According to r²SCAN+rVV10, the etch step (*O)3Ti(OH) + HF(g) + H2O(g) → (*O)3TiF + H2O(g) + H2O(g) (HF replacing OH, with H2O as the proton's relay; Ti in place of the reacting Si atom) on hydroxylated (101) face of α-cristobalite (SiO2) bearing 4.9 Q³ silanols per nm² (1.63 nm² cell) (remark: a lower adsorbed state, with the proton already passed, may exist) has a ZPVE correction to ΔE_coads of the two molecules in the pre-reaction state of 0.18 eV.